Calculated properties

| compound | symmetry | functional | DOS at the Fermi level [per eV per atom] |
|---|---|---|---|
| Sr₂IrPt₃Ge₄ | P-4m2 | r2SCAN | 0.39 |
| ScIrCuSi2 | I-4m2 | r2SCAN | 0.59 |
| PdAu₆In₂ | C2/m | r2SCAN | 0.28 |
| Pd₂CuBi | P4/mmm | r2SCAN | 0.33 |
| HfPd | Cmcm | r2SCAN | 0.57 |
| Hf6C5O | C2/m | r2SCAN | 0.18 |
| Sc₆SnGe₂Se₃ | C2/m | r2SCAN | 0.20 |
| IrZnB | P21/m | r2SCAN | 0.31 |